First-principles data

With DFT-PBEsol, we obtain for Mg3Zn4S3Se4 (space group Imm2) (-4.5% biaxial strain in the (001) plane) an average electron effective mass of 0.16 m_e.

Calculations on wurtzite GaN (space group P63mc) (+1% uniaxial strain along [11-20]) with GFN1-xTB (tight binding) yield an E_strained − E_unstrained of 0.592 meV per atom and a uniaxial stress (+ tensile, − compressive) of 1.461 GPa.